First-principles data

mitrofanovite Pt₃Te₄, Te-site Cl (site 2 of 2), 1 of 16 replaced | PBE+D3(BJ) | ΔE_sub: 0.46 eV
Na₄MgTe₂Cl₂ (space group #139) | LDA | orientationally averaged electronic relative permittivity εr,∞: 4.678